Computed values

Task: estimate the HSE06 result for neutral Mg on the Hf site (Mg_{Hf}) in monoclinic Mg3Hf2TaN6 (C2/m, monoclinic) (36-atom cell, from the pure elements) (remark: doubtful: it includes the strain energy of another functional's geometry).
Answer: formation energy 0.98 eV